Within LDA, Li(i)^0 in trigonal In2NP (P3m1) (36 atoms per supercell) is found to have a density of states N(E) averaged over approximately EF ± 0.4 eV of 0.094 states/eV per atom.